Calculated properties

Formula & Symmetry & Functional & Result \\
\hline
monoclinic MgBaTe$_3$ & No. 14 & DFT (r2SCAN) & magnetic moment per atom 0.00 μ_B/atom \\
monoclinic Au$_4$NiS$_3$ & No. 12 & r2SCAN+rVV10 & mean atomic volume 24.9 Å³ per atom \\